Calculated properties

Task: estimate the DFT (PBEsol) result for tetragonal CdHfAs2O8 in I-4m2 (-2.4% (001) biaxial strain).
Answer: unit cell dimension a 6.716 Å, lattice parameter c 6.270 Å, mass per unit volume 6.679 g/cm³, average nearest-neighbor distance 1.777 Å, smallest first-neighbour distance of oxygen 1.701 Å and largest O–ligand distance in the first coordination shell 1.708 Å

Task: estimate the PBE+U result for cubic V3SbF12 in Im-3m.
Answer: unit cell dimension a 8.132 Å

Task: estimate the DFT (PBE) result for orthorhombic Pb5S4Se in Immm.
Answer: unit cell dimension a 4.275 Å, unit cell dimension b 6.055 Å, lattice parameter c 21.39 Å, mass per unit volume 7.459 g/cm³ and average nearest-neighbor distance 3.002 Å

Q: What does DFT (PBEsol) give for hexagonal K3P (potassium phosphide) in P6_3/mmc?
A: The unit cell dimension a is 5.636 Å, the lattice parameter c is 9.971 Å, the mass per unit volume is 1.796 g/cm³ and the average nearest-neighbor distance is 3.270 Å.
Experiment gives it a = 5.691, c = 10.05 Å (Na3As type).

Q: What does PBE+U give for monoclinic CoNiGeO4 in C2/m?
A: The unit cell dimension a is 10.30 Å, the unit cell dimension b is 11.90 Å, the lattice parameter c is 5.914 Å and the ∠(a, c) of the conventional cell is 124.9 degrees.

Task: estimate the DFT (r2SCAN) result for Ag3In3Bi2 in Pm.
Answer: unit cell dimension a 5.667 Å, unit cell dimension b 4.553 Å, lattice parameter c 7.908 Å, mass per unit volume 9.076 g/cm³, average nearest-neighbor distance 2.914 Å and ∠(a, c) of the conventional cell 103.1 degrees

Task: estimate the DFT (r2SCAN) result for TaVP2 in C2.
Answer: unit cell dimension a 4.606 Å, unit cell dimension b 11.07 Å, lattice parameter c 7.235 Å, mass per unit volume 8.354 g/cm³, average nearest-neighbor distance 2.425 Å and ∠(a, c) of the conventional cell 108.1 degrees

Q: What does DFT (PBEsol) give for tetragonal MnPt5Ni6 intermetallic in P4/mmm?
A: The unit cell dimension a is 2.677 Å, the lattice parameter c is 21.15 Å, the mass per unit volume is 15.14 g/cm³ and the average nearest-neighbor distance is 2.573 Å.